DFT results

orthorhombic Sn2AuSb2 [C222], -1.5% uniaxial strain along [100]
functional: PBEsol
computed energy gap: 0.0 eV